Computed values

In4Ga2N3As3 (Cm) was studied in PET-MAD-S 1.6 (machine-learned potential), where its lowest optical phonon at the zone centre (negative if imaginary) equals 48.25 cm⁻¹.

Within DFT-PBEsol, Ga3AlO6 (R3) (+1.5% uniaxial strain along [0001], other dimensions held) is found to have a lowest optical phonon at the zone centre (negative if imaginary) of 159.2 cm⁻¹, a mean electronic relative permittivity of 4.099, a long-wavelength refractive index (mean over directions) of 2.025 and a birefringence (extraordinary less ordinary index) of -0.016.

Sc2AlN3 (Immm) was studied in DFT-PBE (remark: doubtful), where its lowest optical phonon at the zone centre (negative if imaginary) equals 42.16 cm⁻¹.

Within vdW-DF2, YF3 (Pm-3m) is found to have a lowest optical phonon at the zone centre (negative if imaginary) of 109.8 cm⁻¹.